Calculated properties

Within r2SCAN, a pair of substitutional molybdenum (replacing copper) and interstitial nitrogen atoms in copper (Fm-3m, cubic) (1.84 Å pair in a 108-site cell, 4 host atoms common to both first shells, N–Cu coordination number 5) is found to have a change in the relaxation volume on pairing of 0.6 Å³, a largest displacement of a host atom of 0.18 Å, a Bader charge of Mo of 0.86 e, a shortest Mo-Cu distance of 2.56 Å, a displacement of Mo off the lattice site of 0.08 Å and a Bader charge of N of -1.23 e. Within r2SCAN, the Ti-Ti pair (Ti on Al's site) in NiAl (Pm-3m) (CsCl type structure, 108-site supercell, 4.99 Å apart, on lattice sites 4.96 Å apart, sharing 1 host neighbour) is found to have a change in the relaxation volume on pairing of 0.3 Å³, a largest displacement of a host atom of 0.02 Å, a Bader charge of Ti of 1.38 e, a shortest Ti-Ni distance of 2.47 Å and a displacement of Ti off the lattice site of 0.02 Å. The O-O pair (interstitial O) in Ru (P63/mmc) (96-site supercell, 1.95 Å apart, sharing 3 host neighbours, each O beside 4 Ru) was studied in r2SCAN, where its change in the relaxation volume on pairing equals 1.3 Å³, its largest displacement of a host atom equals 0.63 Å, its Bader charge of O equals -0.92 e and its shortest O-Ru distance equals 1.79 Å. The substitutional Cu-Ti pair (both on Al sites) in aluminum (Fm-3m, cubic) (separated by 4.03 Å, their lattice sites by 3.99 Å, 4 host atoms adjacent to both, 108-site supercell) was studied in r2SCAN, where its change in the relaxation volume on pairing equals 0.6 Å³, its largest displacement of a host atom equals 0.05 Å, its Bader charge of Cu equals -0.83 e, its shortest Cu-Al distance equals 2.75 Å, its displacement of Cu off the lattice site equals 0.05 Å and its Bader charge of Ti equals 0.91 e. The defect pair of titanium and off-center oxygen, each replacing one iridium atom, in iridium (Fm-3m, cubic) (1.87 Å pair in a 108-site cell, parent sites 2.72 Å apart, 2 host atoms common to both first shells, O–Ir coordination number 2) was studied in r2SCAN, where its change in the relaxation volume on pairing equals -0.1 Å³, its largest displacement of a host atom equals 0.12 Å, its Bader charge of Ti equals 1.68 e, its shortest Ti-Ir distance equals 2.68 Å, its displacement of Ti off the lattice site equals 0.04 Å and its Bader charge of O equals -0.90 e.